DFT-LDA run on Pb2Mg5SrO (Cm, #8) finished: N(E) within ~0.2 eV of EF = 0.304 states/eV per atom
DFT-LDA run on CrPt5 (P4/mmm), +1% biaxial strain in the (001) plane finished: N(E) within ~0.2 eV of EF = 1.316 states/eV per atom